Computed values

formula  space group  method  colour parameter L*  CIELAB red-green coordinate a*  yellowness (b*)  colour coordinate C* (CIELAB)
Tl2Ra3O6  I4/mmm  r2SCAN  48  1  4  4